Computed values

compound	space group	theory	average nearest-neighbor distance for chlorine atoms [Å]
PdRb2ClF2Br	Amm2	HSE06 hybrid DFT	2.317